Computed values

Task: estimate the r²SCAN result for ZnRhF₆ (space group R3̄) ((0001) biaxial strain, ε = +1.6%).
Answer: highest spin moment of any atom 0.642 μB, elastic strain energy 0.781 meV/atom and mean in-plane stress σ_∥ (positive = tensile) 0.621 GPa

Task: estimate the r²SCAN result for ScPdCuGe₂ (space group I4̄m2) (-3.6% biaxial strain parallel to (001), zero out-of-plane strain).
Answer: minimum optical phonon frequency ω_min at the Γ point (imaginary modes negative) 112.9 cm^-1

Q: What does PET-MAD-S 1.6 (machine-learned potential) give for TlGaCl₅F (space group P1)?
A: The isotropic aggregate V_S is 1.953 km/s and the Debye temperature Θ_D from the average sound velocity is 230.5 K.

Q: What does GGA-PBEsol give for CdZn₃Se₂Te₂ (space group Cm) (remark: without LO-TO splitting)?
A: The ω_max(Γ) is 210 cm^-1.

Q: What does GGA-PBEsol give for CsKAs₂O₄ (space group C2)?
A: The isotropic aggregate V_S is 1.628 km/s and the Debye temperature Θ_D from the average sound velocity is 199.2 K.

Q: What does HSE06 give for CoNiVSi₃ (space group I2₁2₁2₁)?
A: The volume per atom is 12.8 A^3/atom.

Q: What does PET-OMat-S (machine-learned potential) give for MgPd₂In₃ (space group P6/mmm)?
A: The minimum optical phonon frequency ω_min at the Γ point (imaginary modes negative) is -66.83 cm^-1.

Q: What does HSE06 give for super-Cmcm indium antimonide (+2.4% [001] uniaxial strain, lateral dimensions fixed)?
A: The density of states within about 0.4 eV of the Fermi energy is 0.323 states/eV per atom.

Task: estimate the r²SCAN result for BaCaLa2Rh (space group P4/mmm).
Answer: density of states within about 0.2 eV of the Fermi energy 0.919 states/eV per atom, direction-averaged Drude plasma frequency 2.563 eV, in-plane Drude plasma frequency 2.698 eV, c-axis Drude plasma frequency 2.270 eV, orientation-averaged ρλ product 25.80 10⁻¹⁶ Ω m² and bulk resistivity × MFP, basal plane 24.16 10⁻¹⁶ Ω m²

Q: What does r²SCAN give for BaAgSi2P3 (space group P21/m) (on the lattice of BaCuSi2P3)?
A: The average distance from each atom to its closest neighbor is 2.418 Å and the ⟨d⟩ from the Ag site to its 3 NNs is 2.483 Å.

Q: What does vdW-DF2 give for Mo₂GaC (space group R3m)?
A: The density of states within about 0.2 eV of the Fermi energy is 0.643 states/eV per atom and the average v_F is 3.864 10⁵ m/s.

Task: estimate the SevenNet-l3i5 (machine-learned potential) result for YAgSi (space group P-6m2).
Answer: incompressibility 79 GPa